Simulation summary

Q: What does r2SCAN give for a 2D slab of Bi2Sb4Te9?
A: The a-axis length is 4.326 Å, the unit cell dimension b is 22.52 Å, the nearest-neighbor distance averaged over all atoms is 3.045 Å, the thickness d from the bottommost to the topmost atom is 7.476 Å and the avg. distance from Te to its 3 NNs is 3.077 Å.